DFT results

RPBE run on ordered PdPtTe0.5Se1.5S2, atomically thin sheet (remark: doubtful: it includes the strain energy of another functional's geometry) finished: enthalpy of mixing from the two-dimensional end members PdPtSe2S2 and PdPtTe2S2 of the same structure type = -0.776 meV per atom